First-principles data

Q: What does transition-state theory on rev-vdW-DF2//r²SCAN+rVV10 give for the reaction MoO2Cl2 → MoO2Cl* + Cl* at a full inhibitor layer of pyridine (bound by pyridine → C5H4N* + ½ H2; 4.5 per nm²) on clean TiN(100) surface (1.78 nm² supercell, gas pressure 10 Pa) (remark: not checked against measurements; from a constrained structure, not a true saddle; the adsorbed precursor is ionized, so this holds only at about one per cell; the top may be a constrained point on the way into the layer; with estimated vibrations)?
A: The Arrhenius activation energy E_a with the adsorbed state as initial state, T = 400 °C is 0.85 eV, the log10 of the forward rate constant from the adsorbed state (s⁻¹) at 400 °C is 5.6 and the log10(forward TOF / s⁻¹) at 400 °C, without the back reaction is -0.9.

Task: estimate the transition-state theory on HSE06-D3(BJ)//r²SCAN+rVV10 result for the reaction Ru(tmm)(CO)3 → Ru(tmm)(CO)2* + CO (Ru(tmm)(CO)3 = tricarbonyl(trimethylenemethane)ruthenium) at a full inhibitor layer of (dimethylamino)trimethylsilane (bound by SiMe3(NMe2) + H* → SiC3H9* + C2H7N; 2.8 per nm²), less one molecule per cell, on a-SiO2 with an OH site density of 4.1 sites/nm² (1.45 nm² supercell, gas pressure 10 Pa) (remark: not checked against measurements; one patch of a glass that a learned potential made; the slab has a lower form; with estimated vibrations).
Answer: Arrhenius activation energy E_a with the adsorbed state as initial state, T = 250 °C 1.85 eV, log10 of the forward rate constant from the adsorbed state (s⁻¹) at 250 °C -5.9, log10(k_−1/s⁻¹) for the reverse step at 250 °C 8.1, −k_B d ln k_des/d(1/T) of the gaseous product at 250 °C 0.25 eV, log10 of the rate coefficient for desorption of the gaseous product in s⁻¹ at 250 °C 12.8 and log10 of the reaction probability at 250 °C -18.4

Task: estimate the transition-state theory on rev-vdW-DF2//r²SCAN+rVV10 result for the reaction [C2H5O]* + Mo(NtBu)2(NMe2)2 → NMe2* + [C2H5O]Mo(NtBu)2(NMe2) (Mo(NtBu)2(NMe2)2 = bis(tert-butylimido)bis(dimethylamido)molybdenum) at a full inhibitor layer of ethanol (bound by EtOH + OH* → C2H5O* + H2O; 5.4 per nm²) on amorphous Al2O3 with 7.2 OH per nm² (1.11 nm² cell, gas at 10 Pa) (remark: not checked against measurements; crowded by its periodic images; from a constrained structure, not a true saddle; one patch of a glass that a learned potential made; the constraint may raise the top; the products lie above the transition state; the slab has a lower form; with estimated vibrations).
Answer: Arrhenius activation energy E_a with the adsorbed state as initial state, T = 250 °C 2.05 eV and log10 of the forward rate constant from the adsorbed state (s⁻¹) at 250 °C -9.6

Task: estimate the transition-state theory on HSE06-D3(BJ)//r²SCAN+rVV10 result for the reaction N-H* + HfCl4 → N-HfCl3* + HCl at a full inhibitor layer of benzoic acid (bound by PhCOOH + NH2* → C7H5O2* + NH3; 4.3 per nm²), less one molecule per cell, on a-Si3N4 with 4.3 NH2/nm² and 4.3 NH/nm² (1.16 nm² supercell, gas pressure 10 Pa) (remark: not checked against measurements; its edge-sharing tetrahedra may be unusually reactive; one patch of a glass that a learned potential made; the slab has a lower form; with estimated vibrations).
Answer: Arrhenius activation energy E_a with the adsorbed state as initial state, T = 250 °C 1.58 eV, log10 of the forward rate constant from the adsorbed state (s⁻¹) at 250 °C -4.4, log10(k_−1/s⁻¹) for the reverse step at 250 °C 11.0 and log10 of the reaction probability at 250 °C -14.7